Computed values

- HCOOH(a) → HCOO(a) + H(a) on Ru(0001) precovered with 0.6 p-cymene/nm², 1.59 nm² cell, cymene: p-cymene: RPBE//rev-vdW-DF2 activation energy from the adsorbed reactant 0.32 eV, reverse barrier referenced to the products adsorbed separately 1.18 eV
- Sb-doped MgZnO2 (Pmc2₁) with 3.12% of the Mg sites replaced by Sb (6.6×10²⁰ cm⁻³), ordered alloy, periodic array of neutral dopants, at the undoped r2SCAN lattice, no spin-orbit coupling: LAK on r²SCAN geometries (remark: the same calculation in HSE06 missed its lab check) rigid-band blue shift of the absorption edge of the undoped host at the same electron density 0.746 eV, optical mass m_opt of the unperturbed host bands filled to the same electron concentration 0.441 mₑ, unscreened intraband plasma energy ħω_p of the dopant-free host with the Fermi level rigidly shifted to the same electron density 1.44 eV